Within DFT (r2SCAN), PbHg2ZnTe4 in R3m is found to have a DOS near EF (about ±0.2 eV) of 0.342 states/eV per atom.
Zr4PbCdC2 in #187 was studied in DFT (PBEsol), where its DOS near EF (about ±0.2 eV) equals 0.503 states/eV per atom.
Within DFT (r2SCAN), TaMoRh8 in Cmmm is found to have a DOS near EF (about ±0.2 eV) of 1.033 states/eV per atom.
FeCo4Cu3 in Pmmm (+3% biaxial strain in the (100) plane) was studied in r2SCAN-L, where its DOS near EF (about ±0.2 eV) equals 0.735 states/eV per atom, its spin polarization ratio near the Fermi energy equals -61.62 % and its largest atomic spin magnetic moment equals 2.735 Bohr magnetons.
CoRuSb2 in #11 was studied in DFT (PBEsol), where its DOS near EF (about ±0.2 eV) equals 0.429 states/eV per atom.
Ir3CuAl3 in #160 ((10-10) in-plane biaxial strain of -3.6%, no out-of-plane cell relaxation) was studied in vdW-DF-C09, where its DOS near EF (about ±0.2 eV) equals 0.571 states/eV per atom.
Fe7Ru in #225 was studied in r2SCAN+rVV10 (remark: doubtful: the average over energy may be far from the value at the Fermi level itself, and can even change the other way), where its DOS near EF (about ±0.2 eV) equals 0.818 states/eV per atom.
Ti2SnS3Se3 in P3m1 was studied in r2SCAN+rVV10, where its DOS near EF (about ±0.2 eV) equals 0.137 states/eV per atom.
Within hybrid DFT (HSE06), CuPtNi2Al2 in #38 ([001] axis strained uniaxially by -0.8%) is found to have a DOS near EF (about ±0.2 eV) of 0.284 states/eV per atom, a total energy per atom referenced to zero strain of 0.335 meV atom⁻¹ and a stress along the uniaxial loading direction (positive for tension) of -1.137 GPa.
Ti4InN2S in P-6m2 (+1.2% biaxial strain in the (11-20) plane) was studied in WC, where its DOS near EF (about ±0.2 eV) equals 0.545 states/eV per atom.
Within r2SCAN+rVV10, Cu3HgTe4 in #215 is found to have a DOS near EF (about ±0.2 eV) of 0.552 states/eV per atom.
Ga3PAs2 in Immm (on the lattice of In3PAs2) was studied in DFT (r2SCAN), where its DOS near EF (about ±0.2 eV) equals 0.603 states/eV per atom.